| crystal | symmetry | case | functional | remark | result |
|---|---|---|---|---|---|
| interstitial H in a non-crystalline In-Sn-Zn mixed oxide (In:Sn:Zn = 4:1:1 by moles of metal) | - | model 5 (150 atoms/cell) | DFT-r2SCAN | a learned potential made the glass; not checked against measurements | average site energy over all O sites, referenced to the lowest-energy configuration found, q = +1 0.97 eV; energy scatter (1σ) over all O sites, charge +1 0.50 eV |
| amorphous In-Ga-O with In:Ga = 1:5 | - | In atom (bonded to 6 O; 3.63 Å from the defect) at an O vacancy holding one H (charge +1; as H on metal; the missing O was bonded to 1 In and 2 Ga; nearest metals Ga at 1.7 Å, Ga at 1.8 Å, In at 2.6 Å, Ga at 3.3 Å and In at 3.7 Å) | DFT-r2SCAN | not checked against measurements; a learned potential made the glass; without the cell's charged background, about 0.2 eV higher per unit of positive charge; with the core hole its sign may differ | ΔE_B(In 1s, initial state) with respect to the pristine-film In average -0.31 eV; defect-induced initial-state shift in the In 1s binding energy of the same atom 0.00 eV |
| ZrHfO₄ | P2₁ | platinum substitutional on zirconium, ordered phase of the alloy | DD-RSH-CAM | - | Pt–O nearest-neighbour bond length for charge -1 2.02 Å; displacement of Pt from the lattice site in charge state -1 0.30 Å; Pt–O nearest-neighbour bond length for charge -2 1.97 Å; displacement of Pt from the lattice site in charge state -2 0.90 Å; Pt–O nearest-neighbour bond length for charge -4 2.01 Å; displacement of Pt from the lattice site in charge state -4 1.26 Å |
| substitutional W on Al sites at the Σ5 (310)[001] STGB in L1₂ Al₃Sc | - | GB solute coverage = 0.95 atoms nm⁻² | DFT-r2SCAN | - | d_min(W-Al) 2.58 Å; d_min(W-Sc) 3.06 Å; grain boundary expansion relative to the clean boundary, measured along the boundary normal -0.01 Å |
| amorphous In-Zn-O with In:Zn = 1:5 | - | Zn atom (bonded to 4 O; 3.96 Å from the defect) at an O vacancy (charge +2; the missing O was bonded to 3 In and 1 Zn; nearest metals In at 2.3 Å, In at 2.4 Å, In at 2.7 Å, Zn at 2.8 Å and Zn at 3.2 Å) | LAK on r2SCAN geometries | such values missed their lab check; a learned potential made the glass | ⁶⁷Zn quadrupole coupling C_Q (eQV_zz/h) 42.7 MHz |
| amorphous Ga-Zn-O with Ga:Zn = 1:2 | - | O atom (bonded to 1 Ga and 2 Zn; to 1 Ga and 3 Zn without the defect; 3.84 Å from the defect) at interstitial H (charge +1; as a hydroxyl; nearest metals Ga at 2.4 Å, Zn at 2.5 Å, Zn at 2.5 Å, Zn at 2.7 Å and Zn at 2.7 Å) | HSE06 on r2SCAN geometries | such values missed their lab check; a learned potential made the glass; includes a lasting rearrangement of the glass | C_Q(¹⁷O) 3.71 MHz |
| HfO₂ (amorphous) on WSe₂ (monolayer) | - | O atom (bonded to 3 Hf at 2.14 to 2.23 Å; 5.1 Å from the defect's centre; 2.8 Å into the amorphous HfO2 from the interface) at interstitial H (charge -1; 1.2 Å into the amorphous HfO2 from the interface) in a stack | HSE06 ΔSCF on HSE06+D3(BJ) geometries | atoms' shifts narrowly missed their lab check; one small model of the interface | O 1s binding energy shift with respect to the same atom without the defect -0.24 eV |
| Si | - | defect pair of substitutional antimony and substitutional gold, charge -1, spin 1/2, about Cs symmetry, nucleus: Si with 4 Si at 2.34 to 2.36 Å, 5.82 Å from the atom with the most spin, mean of 2 alike | DFT-HSE06 | - | spin-up minus spin-down electron count in the atom's Voronoi cell 0.014 electrons; s-orbital spin population in the atom's PAW sphere 0.001 electrons; PAW-sphere p spin population of the atom 0.005 electrons |
| diffusion of the pair of substitutional Al and a vacancy on Si sites in bulk C54 TiSi2 | - | - | DFT-r2SCAN | not checked against measurements | migration barrier E_m 0.77 eV |
| OH-terminated α-Al₂O₃(0001) with 15.3 bridging OH nm⁻² | - | band of the bend of CH bonded to two C (the 3rd highest in wavenumber of 9 such; 2 modes per cell) at the reacting site after the step O-H* + SiPh(OMe)3 → O-SiPh(OMe)2* + MeOH, 1.4 nm² surface cell | DFT-PBEsol | not checked against measurements; the product may have lower forms; rough, from few k-points | in-plane IR intensity per cell (x + y) 30 km/mol |
| surface of amorphous HfO₂, initially bare, where 0.8 O per nm² are each replaced by 2 Br | - | recoil ejection of Hf from the surface, kick along the outward normal to the Hf atom, which has 5 Hf-O and 1 Hf-Br bonds to the surface and lies 1.65 Å below the highest atom, 1.19 nm² cell at 0 K, one trajectory after a recoil of 19.2 eV, the departing fragment being the kicked atoms with any ligands that hung on them, less any that have broken away | r2SCAN molecular dynamics | a learned potential made the glass | magnetization inside the outgoing fragment's atomic spheres at 13.1 fs 0.00 Bohr magnetons; magnetization inside the outgoing fragment's atomic spheres at 23.93 fs 0.00 Bohr magnetons; magnetization inside the outgoing fragment's atomic spheres at 38.11 fs 0.00 Bohr magnetons; magnetization inside the outgoing fragment's atomic spheres at 50.96 fs 0.00 Bohr magnetons; magnetization inside the outgoing fragment's atomic spheres at 67.31 fs 0.00 Bohr magnetons; magnetization inside the outgoing fragment's atomic spheres at 85.09 fs 0.00 Bohr magnetons |
| (Mg, W) co-doped monoclinic Hf₀.₅Zr₀.₅O₂ (P21/c) with 3.12% Mg and 3.12% W on the cation sites | - | zero stress, one Hf₁₅Zr₁₅MgWO₆₄ special quasirandom structure (SQS) | r2SCAN+rVV10 | - | average bond length l_av of Mg 2.140 Å |
| amorphous In-Zn-O with In:Zn = 1:3 | - | O atom (bonded to 2 In and 2 Zn; 3.26 Å from the defect) at an O vacancy (charge 0; the missing O was bonded to 2 In and 2 Zn; nearest metals In at 1.5 Å, In at 2.0 Å, Zn at 2.5 Å, Zn at 2.9 Å and Zn at 3.0 Å) | DFT-r2SCAN | not checked against measurements; a learned potential made the glass; includes a lasting rearrangement of the glass; with the core hole its sign may differ | ΔE_B(O 1s, initial state) with respect to the pristine-film O average 0.54 eV; defect-induced initial-state shift in the O 1s binding energy of the same atom -0.06 eV |
| entrance-channel complex for gas-phase formation of GeH₃SiHCl₂ from SiH₂Cl₂ and GeH₂ by insertion | - | S = 0 | r2SCAN-D4//ωB97X-D3(BJ) | not checked against measurements | ΔH(298 K) relative to separated reactants -42.5 kJ/mol |
| reaction of adsorbed SiCl with adsorbed H to form adsorbed HCl and adsorbed Si on rhodium (211) | - | - | harmonic transition-state theory on optB88-vdW//rev-vdW-DF2 | the same calculation in rev-vdW-DF2 missed its lab check on barriers; a lower path, on which other bonds change too, may exist; the path's real top is probably higher; probably too high; only an estimate, as no saddle converged; a reactant or product has no intact minimum | log10 of the forward rate coefficient in s⁻¹ per surface site at 200 °C, for unit coverages of the reactants -14.9; log10 of the forward rate coefficient in s⁻¹ per surface site at 300 °C, for unit coverages of the reactants -9.7; log10 of the forward rate coefficient in s⁻¹ per surface site at 400 °C, for unit coverages of the reactants -6.0 |
| complex of Ti(CH₃CH(CH₃)O)3Cl with CH₃CH(CH₃)OH formed in the gas-phase protolysis of Ti(CH₃CH(CH₃)O)4 by HCl | - | S = 0 | ωB97X-D3(BJ) | - | r(H–O) for the bond made in the reaction 0.97 Å; Mayer bond order for the hydrogen–oxygen bond established in the course of the reaction 0.92 |